Computed values

Sc3Ru2Si (P4/mmm) was studied in r2SCAN, where its mass density equals 6.059 g/cc, its nearest-neighbor distance averaged over all atoms equals 2.759 Å, its unit cell dimension a equals 3.291 Å, its cell parameter along the c axis equals 9.238 Å and its ⟨d⟩ from the Si site to its 14 NNs equals 2.982 Å.

Within r2SCAN+D3(BJ), KLuSe2 (P-3m1) is found to have a min. optical phonon freq. at Γ (imag. as negative) of 85.48 cm^-1, a mean electronic dielectric constant ε_∞ of 5.021, a static refractive index n(0) averaged over directions of 2.241 and an optical birefringence (extraordinary minus ordinary) of -0.289.

SrZn2O3 (Immm) was studied in MS1, where its conduction-band effective mass equals 0.28 mₑ.

Within vdW-DF2, NbSn2 (I4/mcm) (remark: without LO-TO splitting) is found to have an ω_max(Γ) of 187 cm^-1.

TiCu2 (Cmcm) was studied in r2SCAN, where its cell volume per atom equals 13.1 A^3/atom.

Within r2SCAN+rVV10, Mn3Pb (P63/mmc) is found to have a density of electronic states g(E) within roughly 0.2 eV on either side of the Fermi level of 0.719 states/eV per atom, a spin polarization ratio near the Fermi energy of -55.62 % and a largest atomic spin magnetic moment of 3.998 Bohr magnetons.

Au2In (Cmcm) was studied in MACE-MPA-0 (machine-learned potential) (remark: doubtful: it relaxed to a cell whose proportions differ from the given one's by over 8%), where its cell volume per atom equals 21.2 A^3/atom.

RuPtP (F-43m) was studied in SOGGA, where its min. optical phonon freq. at Γ (imag. as negative) equals 222.0 cm^-1.

Within PET-MAD-S 1.6 (machine-learned potential), HfZrTi2Si2 (Cm) is found to have a K_0 of 119 GPa.

BiTeF (P63mc) (+2% biaxial strain in the (0001) plane) was studied in PET-MAD-S 1.6 (machine-learned potential) (remark: without LO-TO splitting), where its ω_max(Γ) equals 204 cm^-1.

Mg6AgZn (I4/mmm) was studied in PET-OMat-S (machine-learned potential), where its elastic tensor component C44 equals 33.79 GPa, its Poisson's ratio (Voigt–Reuss–Hill average) equals 0.297, its longitudinal sound velocity v_l (polycrystalline) equals 4.520 km s⁻¹, its transverse sound velocity v_t of the polycrystalline aggregate equals 2.431 km s⁻¹ and its Debye temperature from elastic constants equals 295.0 K.

In4Al3P2Sb5 (R3m) was studied in PBEsol, where its cell volume per atom equals 29.5 A^3/atom.

Within rev-vdW-DF2, Ti4Pd3PtGe4 (P-43m) is found to have an excess enthalpy over a mechanical mixture of F-43m TiPtGe and F-43m TiPdGe of 0.928 meV per atom.

Within LDA, SrSe2 (C2/c) is found to have a calculated band-gap energy of 0.22 eV.

Within LDA, VMo2S5Se (P3m1) is found to have a net magnetic moment μ of 0.00 μ_B/atom.

Within r2SCAN, Si2CSn (Fmm2) (+3% biaxial strain in the (010) plane) (remark: without LO-TO splitting) is found to have an ω_max(Γ) of 663 cm^-1.